Simulation summary

* one Sr atom on free-standing monolayer h-BN with a four-atom hole (one N and its three neighbours) whose 6 rim atoms are replaced by O: HSE06+rVV10 on r²SCAN+rVV10 geometries (remark: the same calculation in r2SCAN+rVV10 missed its lab check) binding energy at the most stable site, relative to the free atom (positive = bound) 1.19 eV, energy relative to an adatom on the pristine sheet at its deepest site -0.96 eV
* In single atom + 2 V_Se (adjacent, both top layer) in free-standing 1H-WSe2 monolayer: RPBE on r²SCAN+rVV10 geometries (remark: the same calculation in r2SCAN+rVV10 missed its lab check) binding energy at the most stable site, relative to the free atom (positive = bound) 1.49 eV, ΔETS for atom permeation, referenced to the gas-phase atom 3.22 eV, energy relative to an adatom on the pristine sheet at its deepest site -1.39 eV, relative energy of the pass-through transition state (zero: adatom on pristine sheet) 3.32 eV
* copper (Cu) [Fm-3m, cubic], B_i-O_i defect pair, 108-atom host supercell, solutes separated by 2.81 Å, 2 host atoms adjacent to both, 6 copper atoms around B and 6 around O: r²SCAN (remark: not checked against measurements; the lone B has another site of nearly the same energy) binding energy (positive for attraction) -0.118 eV
* aluminum (Al) [Fm-3m, cubic], Cu_Al–F_Al pair (with F off-center), supercell of 108 sites, pair distance 2.40 Å, ideal sites 2.82 Å apart, no shared host neighbours, F with 2 neighbouring Al: PBEsol on rescaled r²SCAN geometries (remark: the same calculation in r2SCAN missed its lab check on indium's pairs in Cu and Ag; takes r2SCAN's k-mesh correction, which is too large for this functional; may include binding to the vacancy beside F; may not be converged with the k-mesh) binding energy (positive for attraction) 0.094 eV